First-principles data

rock salt GaN with Be on 6.25% of the cation sites and compensating vacancies on 2.08% of the N sites, stress-free, one quasi-random Ga45Be3N47 cell
functional: DFT-LDA
remark: the same calculation in r2SCAN+rVV10 missed its lab check
relative energy with respect to the wurtzite phase: 805.8 meV per formula unit

CaSi (Cmcm), 0.2 atomic percent excess silicon
functional: PBEsol + transition-state theory with r²SCAN vibrations
remark: the same calculation in r2SCAN missed its lab check on diffusion in compounds; a lower path may exist
activation energy for net-transport (not tracer) diffusion of Ca along the b axis at 300 °C: 1.34 eV
base-10 logarithm of the net-transport diffusion coefficient of calcium along [010], as distinct from its tracer value, in cm²/s at 100 °C: -22.9
base-10 logarithm of the net-transport diffusion coefficient of calcium along [010], as distinct from its tracer value, in cm²/s at 300 °C: -16.6
base-10 logarithm of the net-transport diffusion coefficient of calcium along [010], as distinct from its tracer value, in cm²/s at 400 °C: -14.9

Cu (Fm3̄m), freestanding 0.54-nm-thick (100)-oriented thin film, thickness 3 ML, temperature 300 K, current direction [011]
functional: PBEsol on rescaled r²SCAN geometries
remark: not checked against measurements
ballistic electrical conductance per unit transverse length: 8.98 G₀/nm
ballistic conductance per unit area: 1.30 ×10¹⁵ S/m²
specific ballistic conductance (G/A) divided by its bulk value: 1.10
conductivity relative to bulk at the same constant relaxation time: 1.04

antipolar Pbca phase of Hf₀.₅Zr₀.₅O₂ with Gd and Ta substituted on 12.5% and 12.5% of the cation sites, respectively, fully relaxed, single Hf₁₂Zr₁₂Gd₄Ta₄O₆₄ SQS
functional: DFT-LDA
remark: not checked against measurements
total energy difference with respect to the polar Pca2_1 polymorph: -13.1 meV per formula unit